Computed values

Ag2CdGeS4 (Pmn21), Bi substituting for Cd, 1 in 4 by HSE06 -> a-axis length 7.974 Å, unit cell dimension b 7.069 Å, lattice constant c 6.726 Å, average of the 4 shortest interatomic distances from the doping site 2.824 Å, change in average atomic volume 1.797 %
Mg6IrBi2 (#157) by r²SCAN -> a-axis length 7.957 Å, lattice constant c 3.749 Å
tau4-FeAl3Si2 (#60), zinc at the silicon position, sublattice concentration 1/8 by r²SCAN -> a-axis length 6.071 Å, unit cell dimension b 6.069 Å, lattice constant c 9.340 Å, average of the 9 shortest interatomic distances from the doping site 2.629 Å, change in average atomic volume 0.819 %
MgLa3Bi5 (#193), lead at the bismuth position (8-fold site), sublattice concentration 1/20 by r²SCAN -> a-axis length 9.844 Å, lattice constant c 6.626 Å, average of the 8 shortest interatomic distances from the doping site 3.566 Å, change in average atomic volume 0.327 %
SrPt2Si (P6222) by r²SCAN -> a-axis length 6.158 Å, lattice constant c 7.404 Å, density 10.36 g/cm³, average nearest-neighbor distance 2.555 Å, shortest interatomic contact 2.348 Å
Ca2YPt9 (C2/m), Hf substituting for Ca, 1 in 6 by r²SCAN -> a-axis length 9.249 Å, unit cell dimension b 5.338 Å, lattice constant c 9.361 Å, average of the 16 shortest interatomic distances from the doping site 3.178 Å, change in average atomic volume -0.584 %
PdPt2CoNi (#99) by PBEsol -> a-axis length 2.679 Å, lattice constant c 18.43 Å, density 15.42 g/cm³, average nearest-neighbor distance 2.608 Å, average nearest-neighbor distance around Pt (CN = 8) 2.623 Å
kesterite CZTSe, scandium at the copper position (site 1 of 2), sublattice concentration 1/10 by r²SCAN -> a-axis length 5.748 Å, lattice constant c 11.52 Å, average of the 4 shortest interatomic distances from the doping site 2.580 Å, change in average atomic volume 2.954 %
CaMg5AlIn (#15) by PBEsol (remark: doubtful: the k-mesh, or the interpolation on it, may be too coarse) -> a-axis length 9.864 Å, unit cell dimension b 11.69 Å, lattice constant c 6.868 Å, conventional unit-cell parameter β 110.4 degrees
ScBiTe (#129) by r²SCAN -> a-axis length 4.311 Å, lattice constant c 8.875 Å, density 7.683 g/cm³, average nearest-neighbor distance 3.012 Å, average nearest-neighbor distance around Te (CN = 5) 3.122 Å
HfIrGa5 (#123), germanium at the gallium position (12-fold site), 20% Ge-doped by r²SCAN -> a-axis length 4.275 Å, lattice constant c 6.536 Å, average of the 12 shortest interatomic distances from the doping site 2.922 Å, change in average atomic volume 1.283 %
ZnInF5 (#15), chlorine at the fluorine position (site 1 of 3), sublattice concentration 1/20 by HSE06 -> a-axis length 8.851 Å, unit cell dimension b 6.501 Å, lattice constant c 7.819 Å, average of the 3 shortest interatomic distances from the doping site 2.427 Å, change in average atomic volume 5.535 %
NaHF2 (sodium hydrogen fluoride) (#58), cadmium at the sodium position, sublattice concentration 1/8 by r²SCAN -> a-axis length 4.723 Å, unit cell dimension b 5.567 Å, lattice constant c 3.422 Å, average of the 6 shortest interatomic distances from the doping site 2.548 Å, change in average atomic volume 4.868 %
Y2CuZn4Ga3 (#115) by PBEsol -> a-axis length 4.049 Å, lattice constant c 10.48 Å, density 6.883 g/cm³, average nearest-neighbor distance 2.561 Å, average nearest-neighbor distance around Y (CN = 16) 3.206 Å
ordered Hf0.5Ti0.5Ni (#166) by r²SCAN -> a-axis length 4.162 Å, lattice constant c 11.99 Å, density 9.515 g/cm³, average nearest-neighbor distance 2.511 Å, shortest interatomic contact 2.479 Å
Ti3MoGa2 (P4/mmm) by r²SCAN -> a-axis length 3.221 Å, lattice constant c 9.101 Å